| Crystal | Symmetry | System | Theory | Remark | Result |
|---|---|---|---|---|---|
| bare GaSb(110) | - | etch step *SbH + HF(g) → F (on 1 Ga) + *SbH-H (HF splitting its H-F bond; once the site has reacted with 1 HF), 1.58 nm² cell | r²SCAN+rVV10 | - | zero-point correction to the activation barrier (from the adsorbed state) -0.17 eV; zero-point correction to the transition-state energy (relative to the separated reactants) -0.10 eV; zero-point correction to the adsorption energy before reaction 0.08 eV; zero-point correction to the reaction energy (from the separated reactants to the product) -0.04 eV |
| β-Ga2O3 | C2/m, No. 12 | (V(O)–C(O)) defect complex, first O site 3-coordinate by Ga, mean 1.91 Å, second O site 4-coordinate by Ga, mean 2.01 Å, spin-only moments 1 μB (charge +1) and 0 μB (charge 0), charge +1 in a higher-lying local minimum | HISS | one charge is never the lowest (negative U); the host also self-traps holes; such barriers missed their lab check, and real ones can be far lower | Marcus capture barrier (hole capture at charge 0) 0.43 eV |
| a free-standing (111) film of 5 cation layers cut from non-polar orthorhombic (Pbcn) Hf0.5Zr0.5O2 | - | indexed on a 4.9 × 5.7 × 5.2 Å cell, Hf and Zr in alternate planes, with 2 × (O replaced by NH) on each face per 48 Å² cell | r²SCAN+rVV10 | not checked against measurements; it may have no barrier to the lower form; sensitive to the arrangement of H; only metastable | change from the bulk in the spacing between cation layers 1 and 2 (counted from the face with the higher vacuum level) -1.2 %; change from the bulk in the spacing between cation layers 2 and 3 (counted from the face with the higher vacuum level) 0.6 %; change from the bulk in the spacing between cation layers 3 and 4 (counted from the face with the higher vacuum level) 0.5 %; change from the bulk in the spacing between cation layers 4 and 5 (counted from the face with the higher vacuum level) -1.1 % |
| additional beryllium atom in the amorphous Ta50Si20N30 matrix | - | atom relaxed after insertion at the largest voids, unweighted mean over sites | r²SCAN | a learned potential made the glass | magnetic moment of Be (at the easiest hop's saddle) 0 μB; distance from Be to its nearest atom (at the easiest hop's saddle) 1.91 Å |
| CH2CH2OH(ads) on C6H6-precovered Mo(110) with a C6H6 areal density of 1.7 × 10^14 cm⁻² | - | slab cell with a surface area of 1.75 nm² | rev-vdW-DF2 | this method missed its lab check on clean surfaces | formation energy (against CH4(g), H2O(g) and H2(g)) 1.11 eV |
| Si3H8* → SiH3SiH2SiH2* + H* on Ni-precovered, Si-terminated NiSi2(111) (15.6 Ni/nm²) | - | slab cell with a surface area of 1.15 nm² | harmonic transition-state theory on optB88-vdW//rev-vdW-DF2 | the same calculation in rev-vdW-DF2 missed its lab check on clean surfaces' barriers; an adsorbate has partly split; it may split as it lands | log10 of the forward rate constant in s⁻¹ (200 °C) 11.0; log10 of the forward rate constant in s⁻¹ (300 °C) 11.4; log10 of the forward rate constant in s⁻¹ (400 °C) 11.7 |
| gaseous VHEt3 | - | name: triethylhydridovanadium | ωB97X-D3(BJ) | - | Hirshfeld charge on the V atom 0.38 e; Hirshfeld charge on the lone H on the central V -0.16 e; least positive Hirshfeld charge on one ethyl ligand -0.10 e; most positive Hirshfeld charge on one ethyl ligand -0.07 e; Hirshfeld spin population on the V atom 1.04; Hirshfeld spin population on the lone H on the central V -0.01 |
| clean Si0.5Ge0.5(001)(2×1) | - | band of the antisymmetric C-H stretch of CH3 bonded to Si (2 modes per cell) at the reacting site after the step SiH3CH3(g) → SiH2CH3* + H* (at the two atoms of one dimer (bare Si and bare Si)), 2.5 nm² per periodic cell | rev-vdW-DF2 | the product may have lower forms | harmonic wavenumber (intensity-weighted mean) 3014 cm-1 |
| Si3Ge (P-4m2) with Be on 2.08% of the Si sites (7.5×10²⁰ cm⁻³) | - | ordered alloy, periodic array of neutral dopants, site beside 2 Si and 2 Ge, at the undoped r2SCAN lattice, site symmetry mm2, no spin-orbit coupling | HSE06 on r²SCAN geometries | not checked against measurements; another form is close in energy, and other methods may prefer it | dopant scattering potential for holes (rms matrix element times cell volume, between states 0.57 Å⁻¹ apart and 0.32 eV from the band edge) 120 eV Å³ |
| shorted capacitor of polar (Pca21) Hf0.5Zr0.5O2 (001) on Ti-ended TiN(111) and under Mo(110) | - | 8 cation planes thick, ordered alloy, rock-salt TiN and bcc Mo strained to fit the film, abrupt single-domain model, polarization counted from cubic fluorite | PBEsol on r²SCAN+rVV10 geometries | not checked against measurements; such voltages were far off in lab checks, mostly with the wrong sign | built-in voltage (top electron barrier minus bottom, at zero displacement field) 0.79 V |
| alpha-cristobalite SiO2 (101) surface carrying 4.9 × 10¹⁴ single silanols/cm² | - | band of the umbrella of CH3 bonded to C (one mode per cell) at the reacting site after the step O-H* + Hf(MeCp)2Me(OMe) → O-Hf(MeCp)Me(OMe)* + MeCpH, 1.6 nm² per periodic cell | PBEsol | such values missed their lab check in r2SCAN+rVV10; the product may have lower forms | harmonic wavenumber 1340 cm-1 |
| uncovered W(110) surface | - | reaction NMe2* → NMe* + CH3* (ligand's decomposition on a metal; following HNMe2 → NMe2* + H), in-plane supercell area 1.13 nm² | r²SCAN+rVV10 | - | N-C distance at the transition state (a bond that the reaction breaks) 1.97 Å; lower bound on the transition state's imaginary frequency 630 cm-1 |